monoclinic La$_{5}$O$_{2}$NS$_{4}$ in C2/m, monoclinic, fluorine on the oxygen site (FO), 4i position, fractional coordinates 0.5, 0, 0.09 by r2SCAN with HSE06 band edges (remark: further charges may be stable) → (+1/0) level relative to the valence band maximum 2.23 eV
h-boron nitride in P6$_{3}$/mmc, hexagonal, vacancy–carbon complex (VN–CN) by HSE06 hybrid DFT (remark: C_N–v_N(-1) is lower with its parts further apart) → (−1/−2) level relative to the valence band maximum 5.33 eV, (−1/−2) level's depth below the conduction band minimum 0.22 eV
monoclinic CuZnGaSe$_{3}$ in Cm, monoclinic, vacancy on the copper sublattice (VCu) by DD-RSH-CAM → (0/−1) level relative to the valence band maximum 0.47 eV, (0/−1) level's depth below the conduction band minimum 1.26 eV
Li4SrP2 in R-3m, Sr vacancy by HSE06 hybrid DFT → (+2/0) level relative to the valence band maximum 0.27 eV
monoclinic sodium antimony disulfide, tellurium on the antimony site (TeSb) by DD-RSH-CAM → (+1/−1) level relative to the valence band maximum 0.76 eV, (+1/−1) level's depth below the conduction band minimum 1.06 eV
CuNaS3Ti in Pnma, No. 62, substitutional holmium impurity at the sodium site by DD-RSH-CAM (remark: further charges may be stable; 4f levels left out) → (+2/+1) level relative to the valence band maximum 0.87 eV, (+2/+1) level's depth below the conduction band minimum 0.36 eV
RbH2PO3 in P21/c, interstitial H by r2SCAN with HSE06 band edges → (+1/−1) level relative to the valence band maximum 4.02 eV, (+1/−1) level's depth below the conduction band minimum 4.08 eV
monoclinic Cu$_{3}$POSe$_{3}$ in Cm, monoclinic, fluorine on the selenium site (FSe), 2a site at (1.0, 0, 0.36) by HSE06 hybrid DFT → (+1/−1) level relative to the valence band maximum 0.52 eV, (+1/−1) level's depth below the conduction band minimum 0.75 eV
amorphous Hf2Si2O5N2, Se on O's site, mean over sites by r2SCAN meta-GGA (remark: the same calculation in HSE06 failed its lab check in oxides; a learned potential made the glass) → (+2/+1) level relative to the valence band maximum 0.79 eV, (+1/0) level relative to the valence band maximum 0.40 eV, (0/−1) level relative to the valence band maximum 3.17 eV, (+2/0) level relative to the valence band maximum 0.59 eV
3C-SiC in F-43m, N on C's site by HSE06 hybrid DFT (remark: further charges may be stable) → (+1/0) level relative to the valence band maximum 2.19 eV; vs observed: SiC (cubic, F-43m): defect level below the conduction band 53.6 meV (single crystal, for N, donor, C site, two-electron satellite photoluminescence)
rhombohedral Cu$_{3}$VTe$_{3}$S in R3m, rhombohedral, promethium on the copper site (Pm$_{\mathrm{Cu}}$) by r2SCAN with HSE06 band edges (remark: further charges may be stable; 4f levels left out) → (+1/0) level relative to the valence band maximum 0.52 eV, (+1/0) level's depth below the conduction band minimum 0.53 eV
bulk Janus 3R-molybdenum sulfide selenide, fluorine on the sulfur site (FS) by HSE06 hybrid DFT → (+1/0) level relative to the valence band maximum 0.68 eV, (+1/0) level's depth below the conduction band minimum 0.69 eV, (0/−1) level relative to the valence band maximum 1.37 eV, (0/−1) level's depth below the conduction band minimum 0.01 eV
monoclinic Pb$_{3}$ZrTi$_{2}$O$_{9}$ in Cm, monoclinic, niobium on the zirconium site (NbZr) by r2SCAN with HSE06 band edges (remark: further charges may be stable) → (+1/0) level relative to the valence band maximum 2.83 eV, (+1/0) level's depth below the conduction band minimum 0.55 eV
triclinic K$_{3}$Ge(OH)S$_{3}$·H$_{2}$O in P$\bar{1}$, triclinic, vacancy on the hydrogen sublattice (VH), 2i position, fractional coordinates 0.36, 0.08, 0.38 by r2SCAN with HSE06 band edges → (+1/−1) level relative to the valence band maximum 1.36 eV, (+1/−1) level's depth below the conduction band minimum 2.92 eV
trigonal BiGeTe$_{3}$ in P$\bar{3}$1m, trigonal, hydrogen interstitial (H$_{\mathrm{i}}$) by HSE06 hybrid DFT → (+1/−1) level relative to the valence band maximum 0.37 eV, (+1/−1) level's depth below the conduction band minimum 0.38 eV
hexagonal ZnWN$_{2}$ in P6$_{3}$/mmc, hexagonal, nitrogen-on-tungsten antisite defect (NW) by HSE06 hybrid DFT → (0/−1) level relative to the valence band maximum 0.05 eV, (0/−1) level's depth below the conduction band minimum 0.91 eV, (−1/−2) level relative to the valence band maximum 0.06 eV, (−1/−2) level's depth below the conduction band minimum 0.90 eV, (−2/−3) level relative to the valence band maximum 0.46 eV, (−2/−3) level's depth below the conduction band minimum 0.50 eV
Ga2SbP in I-42d, P vacancy by DD-RSH-CAM (remark: further charges may be stable) → (+1/−1) level relative to the valence band maximum 0.45 eV, (+1/−1) level's depth below the conduction band minimum 1.19 eV, (−1/−2) level relative to the valence band maximum 1.53 eV, (−1/−2) level's depth below the conduction band minimum 0.11 eV, (−2/−3) level relative to the valence band maximum 1.54 eV, (−2/−3) level's depth below the conduction band minimum 0.09 eV
alpha-quartz GeO2 in P3121, Al on Ge's site next to interstitial H by HSE06 hybrid DFT (remark: the host may rearrange around Al_Ge–H_i(-2); at or just beyond a band edge in HSE06) → (0/−2) level relative to the valence band maximum 5.63 eV, (0/−2) level's depth below the conduction band minimum -0.08 eV
tetragonal Cd$_{3}$ZnTe$_{4}$ in I$\bar{4}$2m, tetragonal, vacancy on the zinc sublattice (VZn) by HSE06 hybrid DFT (remark: further charges may be stable) → (+2/0) level relative to the valence band maximum 0.10 eV
Be2GeSiAs4 in I-4, Li on Be's site, site 2c at 0 0.5 0.25 by DD-RSH-CAM → (0/−1) level relative to the valence band maximum 0.04 eV, (0/−1) level's depth below the conduction band minimum 1.25 eV
cubic Ca$_{2}$AuSb in Fm$\bar{3}$m, cubic, carbon on the antimony site (CSb) by HSE06 hybrid DFT → (0/−1) level relative to the valence band maximum 0.00 eV, (0/−1) level's depth below the conduction band minimum 0.36 eV
zinc-blende GaAs in F-43m, Ni on Ga's site by HSE06 hybrid DFT → (−1/−2) level relative to the valence band maximum 1.29 eV, (−1/−2) level's depth below the conduction band minimum 0.06 eV; vs observed: GaAs (F-43m): defect level above the valence band 0.2 eV (for Ni, acceptor, Ni2+/Ni3+ level, Ga site, Hall effect and photoionization), defect level below the conduction band 0.4 eV (for Ni, double acceptor, Ni+/Ni2+ level, Ga site, Hall effect and photoionization)
monoclinic Li$_{4}$SeO$_{5}$ in C2/c, monoclinic, oxygen self-interstitial (O$_{\mathrm{i}}$) by r2SCAN with HSE06 band edges (remark: further charges may be stable) → (0/−2) level relative to the valence band maximum 2.98 eV, (0/−2) level's depth below the conduction band minimum 1.83 eV
PbTi2O6 in C2/m, interstitial Pb by r2SCAN with HSE06 band edges (remark: further charges may be stable) → (+1/0) level relative to the valence band maximum 2.21 eV